Computed values

HSE06 run on Br8 H2 K1 Mo1 (space group P-1, no. 2) finished: calculated smallest valence-to-conduction band separation at the same k-point = 1.16 eV
r2SCAN run on BiV3O9 (space group C2221) finished: mean Bader atomic volume of bismuth = 17.4 Å³, mean Bader atomic volume of vanadium = 7.7 Å³, mean Bader atomic volume of oxygen = 17.2 Å³
r2SCAN run on Ba2RhPtIn4 (space group Amm2) finished: PDOS(EF) of barium 5d orbitals per eV per atom of Ba = 0.37, PDOS(EF) of rhodium 4d orbitals per eV per atom of Rh = 0.49, PDOS(EF) of platinum 5d orbitals per eV per atom of Pt = 0.19, PDOS(EF) of indium 5s orbitals per eV per atom of In = 0.060, PDOS(EF) of indium 5p orbitals per eV per atom of In = 0.42
r2SCAN shifted to the HSE06 gap run on Ag2 Ge1 S2 Se1 (space group Cmc21, no. 36) finished: calculated energy difference ΔE (absorption onset minus band gap) = 0.05 eV, direct optical absorption onset E_onset at 10 μm⁻¹ = 2.23 eV, direct absorption coefficient at 589 nm = 7.6 per μm, η_max of an ideal 0.5 μm thick solar cell (direct transitions only) = 30.5 %